DFT results

When a Si-for-P substitution (SiP) (next to 4 Ga) in InGa₂P₂Sb (Imm2, No. 44) (substitution level 1/10) is calculated with DFT-r2SCAN, the cell length a is 4.016 Å, the lattice constant b is 4.140 Å, the unit cell dimension c is 17.87 Å, the average bond length at the dopant site (4 nearest neighbors) is 2.413 Å and the per-atom volume change ΔV/V0 is 0.289 %. When MgWRh₂ (P4/mmm, No. 123) is calculated with DFT-r2SCAN, the cell length a is 2.862 Å, the unit cell dimension c is 7.200 Å, the crystal density is 11.65 g/cm³, the average distance from each atom to its closest neighbor is 2.697 Å and the shortest nearest-neighbor distance is 2.686 Å. We ran DFT-r2SCAN on an In-for-Bi substitution (InBi) in Pt₂BiTe₃ (P3̄m1, No. 164) (substitution level 1/6) and found that its cell length a is 8.126 Å, its unit cell dimension c is 5.454 Å, its average bond length at the dopant site (3 nearest neighbors) is 2.825 Å and its per-atom volume change ΔV/V0 is -0.203 %. When a Bi-for-Fe substitution (BiFe) (next to 8 Fe) in Fe₁₁Si₅ (Pm3̄m, No. 221) (substitution level 1/22) is calculated with DFT-r2SCAN, the cell length a is 5.588 Å, the average bond length at the dopant site (8 nearest neighbors) is 2.489 Å and the per-atom volume change ΔV/V0 is 2.833 %. When a Ta-for-Zr substitution (TaZr) (next to 1 B and 5 N) in Zr₅BN₄ (I4/m, No. 87) (substitution level 1/15) is calculated with DFT-r2SCAN, the cell length a is 7.334 Å, the unit cell dimension c is 4.617 Å, the average bond length at the dopant site (6 nearest neighbors) is 2.262 Å and the per-atom volume change ΔV/V0 is -0.975 %. When Mn substituting for V (site 1 of 2) in V3Cr5 (Cmmm) (1 in 12) is calculated with DFT-r2SCAN, the cell length a is 5.744 Å, the lattice constant b is 8.122 Å, the unit cell dimension c is 4.060 Å, the average bond length at the dopant site (8 nearest neighbors) is 2.465 Å and the per-atom volume change ΔV/V0 is -0.656 %. When Zr₄Ag (I4/mmm, No. 139) is calculated with DFT-PBEsol, the cell length a is 3.156 Å, the unit cell dimension c is 21.16 Å, the crystal density is 7.453 g/cm³, the average distance from each atom to its closest neighbor is 3.045 Å and the shortest nearest-neighbor distance is 2.989 Å. When an As-for-Te substitution (AsTe) in WSTe (P6̄m2, No. 187) (substitution level 1/8) is calculated with r2SCAN+D3(BJ), the cell length a is 3.292 Å, the unit cell dimension c is 13.38 Å, the average bond length at the dopant site (3 nearest neighbors) is 2.551 Å and the per-atom volume change ΔV/V0 is -2.027 %. We ran DFT-HSE06 on K2MoO2S2 (C2/c) and found that its cell length a is 11.58 Å, its lattice constant b is 7.077 Å and its unit cell dimension c is 10.09 Å. When an As-for-P substitution (AsP) in SrTiP₂O₈ (C2/c, No. 15) (substitution level 1/8) is calculated with DFT-HSE06, the cell length a is 16.69 Å, the lattice constant b is 5.202 Å, the unit cell dimension c is 8.224 Å, the average bond length at the dopant site (4 nearest neighbors) is 1.672 Å and the per-atom volume change ΔV/V0 is 1.020 %. We ran DFT-r2SCAN on a H-for-O substitution (HO) (site 2 of 3) in Ti₈CO₄ (P4̄m2, No. 115) (substitution level 1/8) and found that its cell length a is 4.207 Å, its unit cell dimension c is 8.472 Å, its average bond length at the dopant site (6 nearest neighbors) is 2.054 Å and its per-atom volume change ΔV/V0 is 0.084 %. We ran DFT-HSE06 on MgSc₂Se₄ (P4̄2m, No. 111) and found that its cell length a is 5.913 Å, its unit cell dimension c is 5.905 Å, its crystal density is 3.460 g/cm³, its average distance from each atom to its closest neighbor is 2.575 Å and its average distance d_avg from Sc to the 4 nearest atoms is 2.574 Å. We ran DFT-r2SCAN on In4AsSb3 (I-42m) and found that its cell length a is 6.446 Å and its unit cell dimension c is 12.88 Å. We ran DFT-r2SCAN on Hf₃Zr₂C₂N₃ (Cm, No. 8) and found that its cell length a is 5.637 Å, its lattice constant b is 3.254 Å and its unit cell dimension c is 13.40 Å. When a Sb-for-As substitution (SbAs) in Fr₃Cu₃As₂ (R3̄m, No. 166) (substitution level 1/8) is calculated with DFT-r2SCAN, the cell length a is 6.499 Å, the unit cell dimension c is 21.46 Å, the average bond length at the dopant site (3 nearest neighbors) is 2.526 Å and the per-atom volume change ΔV/V0 is 1.713 %. We ran DFT-PBEsol on SrIr₂Zn (R3̄m, No. 166) and found that its cell length a is 4.396 Å and its unit cell dimension c is 16.06 Å.